Simulation summary

monoclinic lithium orthoborate (Li$_{3}$BO$_{3}$) (P2$_{1}$/c, No. 14), Li-site vacancy (V$_{\mathrm{Li}}$), site 4e at 0.22 0.02 0.89, in the growth that favours it most
functional: r²SCAN with HSE06 band edges
remark: further charges may be stable
defect formation energy at the valence band maximum (q = 0): 1.44 eV
defect formation energy at the valence band maximum (q = -1): 3.18 eV

(11$\bar{2}$0) hexagonal Bi$_{5}$HfLa$_{3}$ surface (P6$_{3}$/mcm, No. 193), La-terminated, with Bi, 2 La, 2 Bi and Hf$_{2}$Bi$_{4}$ beneath
functional: r²SCAN+rVV10
work function Φ: 2.71 eV

cubic lithium orthoniobate (Li$_{3}$NbO$_{4}$) (I$\bar{4}$3m, No. 217), (310) face, terminated by LiO (out of Li$_{3}$NbO$_{4}$), with half a plane of Li$_{4}$O$_{4}$, Li$_{2}$NbO$_{3}$ (out of Li$_{3}$NbO$_{4}$) and Li$_{2}$NbO$_{3}$ beneath, from the bulk band edges
functional: DFT-HSE06
E$_{vac}$ − E$_{VBM}$: 7.29 eV

BaSrAg2Te2F2 (P4mm), Sr on Ba's site, in the growth that favours it most
functional: r²SCAN with HSE06 band edges
remark: Its formation energy is below zero at every Fermi level, so either the crystal takes up this defect in bulk, or a competing phase that would limit it isn't listed
defect formation energy at the valence band maximum (q = 0): -0.17 eV
defect formation energy at the valence band maximum (q = -1): 2.54 eV
defect formation energy at the valence band maximum (q = -2): 4.86 eV

rhombohedral Cd$_{4}$Te$_{3}$Se (R3m, No. 160), self-trapped hole polaron
functional: r²SCAN+rVV10
remark: no self-trapped carrier was found
self-trapping energy E$_{ST}$: 0.00 eV

monoclinic HfO2 (P21/c), N on O's site next to Nb on Hf's site
functional: DFT-r2SCAN
remark: N_O–Nb_Hf(+6) may not be converged
transition level (6+/5+) above E$_{v}$: -0.31 eV

cubic Sc2O3 (Ia-3), F on O's site next to N on O's site
functional: DFT-r2SCAN
metastable transition level (4+/3+) above E$_{v}$: 0.19 eV

half-Heusler TaCoSn (F-43m), (311) surface, ending in half a plane of Sn over Co
functional: DFT-r2SCAN
work function Φ: 4.38 eV

CoSbS (Pbca), (010) surface, ending in Sb over Co
functional: DFT-r2SCAN
position of filled surface states above the valence band edge: 0.24 eV
depth of empty surface states below the conduction band minimum: 0.13 eV
direction-averaged surface stress (tensile positive): 0.8 N/m

cubic YAG (Y$_{3}$Al$_{5}$O$_{12}$) (Ia$\bar{3}$d, No. 230), interstitial Co (Co$_{\mathrm{i}}$) diffusion, garnet, +3 charge state, unpaired electrons: 4
functional: DFT-HSE06
three-dimensional migration energy: 0.97 eV

tetragonal Zn$_{3}$MgSe$_{4}$ (I$\bar{4}$2m, No. 121), Mg-site vacancy (V$_{\mathrm{Mg}}$)
functional: r²SCAN with HSE06 band edges
remark: further charges may be stable
ZPL (e⁻ capture at q = -1): 1.38 eV
d$_{FC}$ (electron capture, initial charge state -1): 0.43 eV
⟨ħω⟩ (e⁻ capture, initial q = -1): 18 meV
lower limit on the Huang–Rhys factor for electron capture by a center of charge -1: 23.3
classical barrier for electron capture by multiphonon emission at a center of charge -1: 0.53 eV
photoluminescence peak energy for radiative recombination of a conduction-band electron with the defect in charge state -1: 0.95 eV

Te2SO7 (Pmn21), Cl on O's site, site 4b at 0.24 0.91 0.87
functional: r²SCAN+rVV10 with HSE06 band edges
number of unpaired electrons (q = +1): 0.00
number of unpaired electrons (q = 0): 1
number of unpaired electrons (q = -1): 0.00

orthorhombic yttrium tritelluride (YTe$_{3}$) (Cmcm, No. 63), Te–Y exchange defect, charge: 0
functional: r²SCAN+rVV10
swap energy ΔE$_{swap}$ for two nearby atoms: 1.85 eV

(132) tetragonal BeCd$_{4}$Te$_{5}$ surface (I$\bar{4}$, No. 82), Te-terminated, with Cd$_{4}$BeTe$_{3}$ beneath, from the bulk band edges
functional: DFT-HSE06
electron affinity χ: 3.76 eV

(101) tetragonal Rh$_{2}$YGe$_{2}$ surface (I4/mmm, No. 139), terminated by half a plane of Y, with Rh beneath
functional: DFT-r2SCAN
work function Φ: 3.61 eV

LaMnIrGe2 (I-4m2), (001) surface, ending in La over Ge
functional: DFT-r2SCAN
work function Φ: 2.43 eV

(010) monoclinic Sr$_{13}$Si$_{14}$O surface (C2/m, No. 12), Sr$_{13}$Si$_{14}$O-terminated, with Sr$_{13}$Si$_{14}$O beneath
functional: DFT-r2SCAN
work function Φ: 3.30 eV

orthorhombic ZnSr$_{2}$O$_{3}$ (Pnma, No. 62), Li dopant on a Zn site (Li$_{\mathrm{Zn}}$)
functional: r²SCAN with HSE06 band edges
acceptor level (0/-) above E$_{v}$: 1.00 eV
acceptor level (0/-) below E$_{c}$: 3.30 eV

(011) orthorhombic GaZn$_{5}$Zr$_{6}$ surface (Immm, No. 71), terminated by half a plane of Zn, with Zr, Zn, Zr, Zn, Zr and Ga beneath
functional: DFT-r2SCAN
outward relaxation of surface Zn atoms relative to the slab center: -0.06 Å

(001) orthorhombic SnAu$_{2}$Cs$_{2}$S$_{4}$ surface (Fddd, No. 70), CsAu-terminated, with 2 S beneath
functional: r²SCAN+rVV10
outward relaxation of surface Au atoms relative to the slab center: -0.04 Å
outward relaxation of surface Cs atoms relative to the slab center: 0.00 Å

cubic TiZrBa$_{2}$O$_{6}$ (Fm$\bar{3}$m, No. 225), N dopant on an O site (N$_{\mathrm{O}}$), in the growth that favours it most
functional: r²SCAN with HSE06 band edges
midgap formation energy: 1.99 eV

cubic ZnMg$_{3}$Te$_{4}$ (P$\bar{4}$3m, No. 215), antisite Zn on the Te sublattice (Zn$_{\mathrm{Te}}$)
functional: r²SCAN+rVV10 with HSE06 band edges
remark: further charges may be stable
number of unpaired electrons (q = +2): 0.00
number of unpaired electrons (q = +1): 1
number of unpaired electrons (q = 0): 0.00
number of unpaired electrons (q = -1): 1

gallium(III) oxide (Ga$_{2}$O$_{3}$), Zr–vacancy pair moving on the Ga sublattice, β-phase, -2 charge state
functional: RPA+ on HSE06's orbitals
remark: r2SCAN's barrier changed by -0.36 eV from the smaller supercell to the larger, so it may not be converged in the cell's size; r2SCAN's value in the smaller cell, where this and the later corrections are taken, differs from the larger cell's by 0.36 eV; this method missed its lab check
migration energy along the [0 1 0] direction: 2.25 eV

fluorite-type CoSi2 (Fm-3m), neutral Si vacancy, Si-rich
functional: DFT-r2SCAN
E$_{form}$: 2.35 eV